Q: What does rev-vdW-DF2 give for Nb-doped Al(111) (one substitutional Nb in the topmost layer)?
A: The signed vertical distance of Nb above the clean slab's top atoms is -0.21 Å, the off-centre displacement of the niobium atom is 0.21 Å, the Nb–Al nearest-neighbour distance is 2.73 Å, the Nb Bader charge is -0.37 e and the max. host atom displacement is 0.07 Å.

Task: estimate the rev-vdW-DF2 result for substitutional Nb at the Al site 2.1 Å below the Al/Co-terminated CoAl(110) surface.
Answer: signed vertical distance of Nb above the clean slab's top atoms -2.01 Å, off-centre displacement of the niobium atom 0.11 Å, Nb–Co nearest-neighbour distance 2.39 Å, Nb–Al nearest-neighbour distance 2.87 Å, Nb Bader charge 0.94 e and max. host atom displacement 0.10 Å

Q: What does rev-vdW-DF2 give for Nb in place of one Ni atom 3.8 Å below the Ni-terminated δ-Ni2Si(100) surface (axes b < a < c) (remark: a whole plane shifted sideways, so it may depend on the slab's size)?
A: The signed vertical distance of Nb above the clean slab's top atoms is -3.40 Å, the off-centre displacement of the niobium atom is 0.39 Å, the Nb–Si nearest-neighbour distance is 2.48 Å, the Nb–Ni nearest-neighbour distance is 2.59 Å, the Nb Bader charge is 0.90 e and the max. host atom displacement is 0.51 Å.